Computed values

formula  symmetry  theory  result
SrAu11Zn  C2/m  r2SCAN  states at Fermi level with spin-orbit coupling 0.28 per eV per atom
Sc7GeS5  Cmcm  r2SCAN  mean Bader charge (Sc) 1.50 e; mean Bader charge (Ge) -2.27 e; mean Bader charge (S) -1.65 e